the gas-phase dissociative electron attachment e⁻ + SnMe3F → SnMe3⁻ + F by PBE0-D3(BJ)//ωB97X-D3(BJ) (remark: not checked against measurements) => thermochemical threshold at 0 K 3.71 eV
am-InGaZnO4, Ga atom (bonded to 4 O and 1 H; to 4 O without the defect; 1.80 Å from the defect) at interstitial H (charge -1; as H on metal; nearest metals Zn at 1.8 Å, Ga at 1.8 Å, In at 2.1 Å, In at 2.7 Å and Zn at 3.1 Å) by r2SCAN meta-GGA (remark: not checked against measurements; a learned potential made the glass; usually not the lowest form at this charge; without the cell's charged background, about 0.2 eV higher per unit of positive charge; with the core hole its sign may differ) => Ga 1s binding energy shift in the initial-state approximation, relative to the Ga mean in the pristine film -0.16 eV, Ga 1s binding energy shift in the initial-state approximation, relative to the same atom without the defect -0.11 eV
the aqueous equilibrium [Ni(C6H6O7)(H2O)3] ⇌ [Ni(C6H5O7)(H2O)3]⁻ + H⁺, ligand, in any protonation state: citrate by PBE0-D3(BJ)/SMD//B3LYP-D4 with 12 explicit outer waters (remark: the same calculation in ωB97M-V/SMD missed its lab check; the method's mean absolute error on like measurements is 2.2 log units) => acid dissociation exponent at 25 °C 2.4
AlMe2Cl adsorbed on chlorinated α-Al2O3(0001), with 5.1 terminal Cl and 5.1 bridging OH per nm², coverage 0.73 per nm², intact by r²SCAN+rVV10 (remark: not checked against measurements; counts from the monomer, though the vapour can be largely dimers) => adsorbate binding energy E_b (more negative = stronger binding) -0.80 eV
monoclinic HfO2 (P21/c), Si on Hf's site, in its lowest form at each charge by r2SCAN meta-GGA (remark: not checked against measurements) => ε(0/−1) − E_v 3.88 eV, pressure coefficient of ε(0/-1) − E_V 28 meV/GPa, pressure coefficient of the (0/-1) transition level relative to the conduction band, as depth below the CBM -22 meV/GPa
indium gallium oxide (amorphous, 1 In per 1 Ga), O atom (bonded to 3 In and 1 Ga at 1.87 to 2.30 Å), defect-free, quenched sample 1 by r²SCAN with semicore states (remark: such values missed their lab check; a learned potential made the glass) => C_Q (e²qQ/h) of ¹⁷O -1.80 MHz
Si–N bond cleavage by OH⁻ at SiF2-NH in the SiF2NH(SiH2NH)2 ring (silicon nitride cluster model) in aqueous solution, 3 further explicit waters, etchant at 1 mol/L, associative path by LC-ωPBE-D3(BJ)/SMD//B3LYP-D4 (remark: this method missed its lab check; in ωB97M-V/SMD it lies below a neighboring minimum, so is no barrier from that side) => G_rel of the 3rd TS (Si–N bond scission with H transfer, T = 25 °C, zero at isolated reactants) 7.6 kJ mol⁻¹
IrBr(CO)⁻(g) → Ir(CO)(g) + Br⁻(g) by ωB97M-V//ωB97X-D3(BJ) (remark: not checked against measurements) => fragmentation energy at 0 K 2.85 eV
tetragonal (P42/nmc) ZrO2:Ba with Ba at a cation-site fraction of 3.12% and compensating V_O at an O-site fraction of 1.56%, clamped to the polar phase's (001) plane at 0% biaxial strain, in its own lowest orientation, one quasi-random Zr31BaO63 cell by HSE06 on r²SCAN+rVV10 geometries (remark: not checked against measurements) => computed band gap (counting any defect levels) 5.60 eV
gas-phase reaction SbH2(nPr) → SbH3 + propene by transition-state theory on CCSD(T)//PBE0-D3(BJ) (remark: not checked against measurements) => decadic logarithm of k∞ in s⁻¹ at a temperature of 200 °C -12.8, decadic logarithm of k∞ in s⁻¹ at a temperature of 300 °C -8.1, decadic logarithm of k∞ in s⁻¹ at a temperature of 400 °C -4.8
gas-phase reaction Ru(C6H6) + Si(OH)4 → RuH(OSi(OH)3)(C6H6), second reactant: a molecular model of a silanol, in a model with no Si-H; surface modeled: silica by r²SCAN-D4//ωB97X-D3(BJ) (ωB97X-V for some structures) (remark: not checked against measurements; another of the model's groups binds in the highest saddle, which may lie too low) => Δ‡H at 298 K (triplet PES, referenced to separated reactants) -13.5 kJ mol⁻¹
cyclic fragment cyclo[C(CH2CH3)(SiH)CHCHCHCH] on Ni-terminated δ-Ni2Si(100), indexed with b < a < c by rev-vdW-DF2 => r(Si–H) within the adsorbate 1.79 Å
clean (10-10) face of ZnO in the wurtzite structure, etch step CH2F2(g) → CH2F (on 1 O and 1 Zn) + F (on 1 Zn) (CH2F2 breaking its C-F bond), 1.34 nm² cell by HSE06-D3(BJ)//r²SCAN+rVV10 (remark: not checked against measurements) => reaction barrier measured from the adsorbed initial state 1.66 eV, barrier height relative to the separated reactants 1.10 eV, reverse activation barrier 2.58 eV
aqueous-phase scission of the silicon–oxygen bond in Si(OH)2F-OSi(OH)3 (a molecular model for SiO2) by the NH2O⁻ ion, 3 further explicit waters, etchant at 1 mol/L, associative path by ωB97M-V/SMD//B3LYP-D4 (remark: this method missed its lab check; the change with temperature is unreliable) => ΔG‡(80 °C, largest rise from reactants or any earlier minimum) 54.8 kJ mol⁻¹, log10 of the pseudo-first-order Eyring rate constant per bond in s⁻¹ at 80 °C and 1 mol/L etchant 4.8
gaseous CF3CH2CH3⁺, doublet, cation of: 1,1,1-trifluoropropane by ωB97X-D3(BJ) => net charge on the CH3 group from Hirshfeld population analysis 0.24 e, net charge on the CH2 group from Hirshfeld population analysis 0.27 e, stockholder (Hirshfeld) charge on the C atom that carries no H 0.35 e, charge on each fluorine atom by Hirshfeld partitioning 0.04 e, Hirshfeld group spin population ρ_spin(CH3) 0.14, Hirshfeld group spin population ρ_spin(CH2) 0.34
diamond (111) face with all top-layer carbon atoms singly terminated by hydrogen, band of the antisymmetric Si-C stretch of CH3 bonded to Si (mixed with the rock of CH3 bonded to Si; 2 modes per cell) at the reacting site after the step C-H* + SiMe3(NMe2) → C-SiMe3* + HNMe2, 0.9 nm² cell by r²SCAN+rVV10 (remark: the product may have lower forms) => ω_harm (intensity-weighted mean) 661 cm-1, vibrational wavenumber in the harmonic approximation with hydrogen exchanged for deuterium 553 cm-1
GaN, La_Ga, neutral, 1e20 defects/cm³, averaged over directions by r²SCAN + T-matrix and Boltzmann transport (remark: this method missed its lab check) => phonon thermal conductivity at 200 K 121 W/(m·K), phonon thermal conductivity at 400 K 75.2 W/(m·K), phonon thermal conductivity at 600 K 56.6 W/(m·K)
Ti(CH2)Cl3(a) → TiCl3(a) + CH2(a) on the Si-terminated (111) surface of TiSi2 with the C54 structure by r²SCAN+rVV10//rev-vdW-DF2 (remark: this method puts whole depositions too far uphill) => reaction energy at infinite separation of the adsorbed species -0.03 eV
cubic NbN (Fm-3m), in shear on (111) along [11-2], other stresses relaxed by r2SCAN meta-GGA (remark: in r2SCAN the structure is unstable, or nearly so, even before it's strained) => interatomic distance of the most elongated Nb-N neighbor pair at 10.5% applied shear strain 2.244 Å
the gas-phase dissociative ionization e⁻ + NEtMe2 → NMe2⁺ + C2H5 + 2 e⁻, parent molecule: ethyldimethylamine by PBE0-D3(BJ)//ωB97X-D3(BJ) (remark: a ground state's spin is unsure; the ion is taken intact, though it has a lower isomer) => thermochemical threshold at 0 K 11.79 eV
an O vacancy near the interface of orthorhombic Hf0.5Zr0.5O2(100) on amorphous SiO2, 5.0 Å into the amorphous SiO2 from interface 1, total charge +1, reaction: Si-H-Si → Si-Si + H on a nearby anion by HSE06 + transition-state theory with a kT/h prefactor (remark: one path at one site in one model; the end differs between HSE06 and r2SCAN; not checked against measurements) => log10 of the reverse-reaction rate per second with zero-point vibrational energy correction, 125 °C 7.7, log10 of the reverse-reaction rate per second with zero-point vibrational energy correction, 400 °C 10.0
α-cristobalite SiO2(101) with 4.9 single silanols per nm², Ga atom (in C6H19GaN3; bonded to 3 N, and to O of the surface) of reacted Ga(NMe2)3 (turned into C6H19GaN3 (with H from the slab, on O)), coverage 0.61 per nm² by r²SCAN+rVV10 (remark: other products may be lower) => shortest Ga-N bond distance 1.83 Å, longest Ga-N bond distance 2.07 Å, Ga–O(surf) bond length 1.84 Å, height z (z = 0 at the top heavy atom of the adsorbate-free surface) 1.4 Å
CaMgSi2O6 in non-crystalline form, reaction Ca-O + H2O → Ca-OH + H-O of one molecule with one Ca-O bond, at one 2.36 Å bond picked as typical, with the attacked Ca bonded to 6 O, and the leaving O to 1 Si, 1 Mg and 1 Ca at angles of 104° and 129° to the bond by r²SCAN+rVV10 (remark: this method missed its lab check on reaction energies; a learned potential made the glass; other bonds change too; the search is unsure in glasses with a metal; the attacked bond doesn't fully break) => net reaction energy E_rxn (reference: molecule in vacuum and empty glass matrix, negative values favorable) 0.63 eV
complex formed between PtCl2(CO)2 and SiH3 prior to the gas-phase abstraction yielding PtCl(CO)2 and SiH3Cl, doublet by ωB97X-D3(BJ) => scissile Pt–Cl bond distance 2.30 Å, Mayer bond order for the platinum–chlorine bond that undergoes cleavage in the reaction 0.77, Si-Cl internuclear distance for the bond formed in going from reactants to products 3.05 Å, MBO of the Si–Cl bond that forms in the reaction 0.12